Q: What does MVS give for La3YBiSb3 (Amm2)?
A: The electronic DOS in a window of about ±0.4 eV centered on the Fermi energy is 0.083 states/eV per atom.

Task: estimate the r2SCAN result for Ta_Mo in IrMoO5 (Amm2, #38) (1/4 substitution) (remark: doubtful: the average over energy may be far from the value at the Fermi level itself, and can even change the other way).
Answer: electronic DOS in a window of about ±0.4 eV centered on the Fermi energy 0.256 states/eV per atom

Task: estimate the rVV10 result for Zr_Sc in ScIrSn (P4/nmm, #129) (1/8 substitution) (remark: doubtful: the average over energy may be far from the value at the Fermi level itself, and can even change the other way).
Answer: electronic DOS in a window of about ±0.4 eV centered on the Fermi energy 0.466 states/eV per atom

Task: estimate the HSE06 result for Ag_Ga in L12 Fe3Ga (1/8 substitution).
Answer: electronic DOS in a window of about ±0.4 eV centered on the Fermi energy 0.467 states/eV per atom, spin polarisation of the electronic states near the Fermi level -43.51 %, net spin magnetization integrated over the cell 69.77 Bohr magnetons and largest local spin magnetic moment μ_spin 3.133 Bohr magnetons

Task: estimate the r2SCAN result for Sc2Ti2N3 (P-1, #2).
Answer: electronic DOS in a window of about ±0.4 eV centered on the Fermi energy 0.394 states/eV per atom

Task: estimate the HSE06 result for RbTi5Se8 (C2/m, #12).
Answer: electronic DOS in a window of about ±0.4 eV centered on the Fermi energy 0.353 states/eV per atom

Task: estimate the HSE06 result for Cd_Ga in BaZn3Ga4 (P4/mmm, #123) (1/16 substitution).
Answer: electronic DOS in a window of about ±0.4 eV centered on the Fermi energy 0.340 states/eV per atom

Task: estimate the AM05 result for In3SbSe2 (I4/mmm, #139) (remark: doubtful).
Answer: electronic DOS in a window of about ±0.4 eV centered on the Fermi energy 0.305 states/eV per atom

Q: What does PBEsol give for SrAu4In (F-43m, #216)?
A: The electronic DOS in a window of about ±0.4 eV centered on the Fermi energy is 0.479 states/eV per atom, the Voigt–Reuss–Hill shear modulus is 20.50 GPa, the VRH-averaged elastic modulus E is 57.54 GPa, the elastic stiffness c11 is 117.0 GPa, the elastic stiffness c12 is 90.52 GPa and the elastic stiffness c44 is 27.49 GPa.

Task: estimate the r2SCAN result for CuSbF6 (Fm-3m).
Answer: electronic DOS in a window of about ±0.4 eV centered on the Fermi energy 0.337 states/eV per atom, spin polarisation of the electronic states near the Fermi level -29.61 % and largest local spin magnetic moment μ_spin 0.091 Bohr magnetons

Task: estimate the r2SCAN result for Br substituting for N in MnN (Fm-3m) (1 in 16) (remark: not the ground state).
Answer: electronic DOS in a window of about ±0.4 eV centered on the Fermi energy 0.475 states/eV per atom, spin polarisation of the electronic states near the Fermi level 19.07 %, net spin magnetization integrated over the cell 54.73 Bohr magnetons and largest local spin magnetic moment μ_spin 3.506 Bohr magnetons

Task: estimate the r2SCAN result for Zr2Fe3Si (P6_3/mmc, #194).
Answer: electronic DOS in a window of about ±0.4 eV centered on the Fermi energy 0.466 states/eV per atom, spin polarisation of the electronic states near the Fermi level 4.09 % and largest local spin magnetic moment μ_spin 2.234 Bohr magnetons

Q: What does PBEsol give for Ca3Cu2O4Cl2 (I4/mmm, #139)?
A: The electronic DOS in a window of about ±0.4 eV centered on the Fermi energy is 0.147 states/eV per atom.

Task: estimate the OFR2 result for Au substituting for Pt in MnPt2Ag (P2/m) (1 in 16).
Answer: electronic DOS in a window of about ±0.4 eV centered on the Fermi energy 0.559 states/eV per atom, net spin magnetization integrated over the cell 0.000 Bohr magnetons and largest local spin magnetic moment μ_spin 3.807 Bohr magnetons

Q: What does rev-vdW-DF2 give for neutral Au_i in Au5Cu3Sn8 (P3m1, #156) (supercell size: 48 atoms)?
A: The electronic DOS in a window of about ±0.4 eV centered on the Fermi energy is 0.343 states/eV per atom.

Q: What does r2SCAN give for Zr_W (site 1 of 2) in TiTaW2Co12 (Amm2, #38) (1/4 substitution)?
A: The electronic DOS in a window of about ±0.4 eV centered on the Fermi energy is 0.820 states/eV per atom.

Task: estimate the PBEsol+D3(BJ) result for neutral V_Mg (next to 2 Al and 10 Mg) in Mg14CuAl (P-6m2, #187) (supercell size: 48 atoms).
Answer: electronic DOS in a window of about ±0.4 eV centered on the Fermi energy 0.371 states/eV per atom

Task: estimate the r2SCAN result for F_O (next to 2 Cu) in Ca2CuO3 (dicalcium cuprate) (Immm, #71) (1/15 substitution) (remark: doubtful: the average over energy may be far from the value at the Fermi level itself, and can even change the other way).
Answer: electronic DOS in a window of about ±0.4 eV centered on the Fermi energy 0.152 states/eV per atom

Q: What does PBEsol give for Ga substituting for Co (site 2 of 2) in Co2Si (Pnma) (1 in 16)?
A: The electronic DOS in a window of about ±0.4 eV centered on the Fermi energy is 0.871 states/eV per atom, the spin polarisation of the electronic states near the Fermi level is -10.17 %, the net spin magnetization integrated over the cell is 4.095 Bohr magnetons and the largest local spin magnetic moment μ_spin is 0.414 Bohr magnetons.

Task: estimate the LDA result for Cu_Pd in Ti6PdAu (Pm-3, #200) (1/4 substitution).
Answer: electronic DOS in a window of about ±0.4 eV centered on the Fermi energy 1.247 states/eV per atom

Task: estimate the LDA result for a neutral Cu vacancy in MgCuO2 (Cmme) (32-atom cell).
Answer: electronic DOS in a window of about ±0.4 eV centered on the Fermi energy 0.315 states/eV per atom

Task: estimate the LDA result for La8Sn5Te (I-4, #82).
Answer: electronic DOS in a window of about ±0.4 eV centered on the Fermi energy 0.755 states/eV per atom

Task: estimate the r2SCAN result for HfRh4NiZn2 (P4/mmm, #123).
Answer: electronic DOS in a window of about ±0.4 eV centered on the Fermi energy 0.435 states/eV per atom, spin polarisation of the electronic states near the Fermi level -29.78 % and largest local spin magnetic moment μ_spin 1.156 Bohr magnetons

Q: What does PBEsol give for Pb_Ga in Ca3GaO (Pm-3m, #221) (1/7 substitution)?
A: The electronic DOS in a window of about ±0.4 eV centered on the Fermi energy is 0.543 states/eV per atom.